tetragonal Pb2TiHfO6 (P4mm, No. 99)
functional: SevenNet-0 (machine-learned potential)
lowest optical phonon frequency at Γ (imaginary shown as negative): -55.77 cm⁻¹

orthorhombic AuPb4 (Ccce, No. 68)
functional: MACE-MPA-0 (machine-learned potential)
lowest optical phonon frequency at Γ (imaginary shown as negative): 17.24 cm⁻¹

hexagonal ScPbPBr2 (P-6m2, No. 187)
functional: rVV10
lowest optical phonon frequency at Γ (imaginary shown as negative): -77.40 cm⁻¹

1T-PdTe2
functional: optB88-vdW
lowest optical phonon frequency at Γ (imaginary shown as negative): 80.58 cm⁻¹

fluorite-type CoSi2 (Fm-3m, No. 225), +0.8% (110) biaxial strain
functional: DFT-LDA
lowest optical phonon frequency at Γ (imaginary shown as negative): 334.4 cm⁻¹

Ga3AsP2O12 (C2), +1.6% biaxial strain in the (100) plane
functional: DFT (PBEsol)
lowest optical phonon frequency at Γ (imaginary shown as negative): 45.30 cm⁻¹
direction-averaged optical dielectric constant: 2.859
directionally averaged long-wavelength refractive index: 1.691

monoclinic Ga5AlNAs5 (Pm, No. 6)
functional: GFN1-xTB (tight binding)
lowest optical phonon frequency at Γ (imaginary shown as negative): 41.80 cm⁻¹

V2C (Fd-3m)
functional: r2SCAN meta-GGA
lowest optical phonon frequency at Γ (imaginary shown as negative): 176.8 cm⁻¹

zinc-blende InSb, +3% (001) biaxial strain
functional: r2SCAN meta-GGA
remark: doubtful: differences from other cells or methods may come from unequal k-meshes, smearings or other settings
lowest optical phonon frequency at Γ (imaginary shown as negative): 166.5 cm⁻¹

tetragonal NiCuAl2 (P4/mmm, No. 123), +2% biaxial strain parallel to (001), zero out-of-plane strain
functional: MACE-MPA-0 (machine-learned potential)
lowest optical phonon frequency at Γ (imaginary shown as negative): 117.0 cm⁻¹

ThPt2Ge2 (I4/mmm)
functional: PET-OMat-S (machine-learned potential)
lowest optical phonon frequency at Γ (imaginary shown as negative): -53.18 cm⁻¹

orthorhombic SnSi3 (Fmm2, No. 42), uniaxially strained by +1% along [001]
functional: GFN1-xTB (tight binding)
lowest optical phonon frequency at Γ (imaginary shown as negative): 75.86 cm⁻¹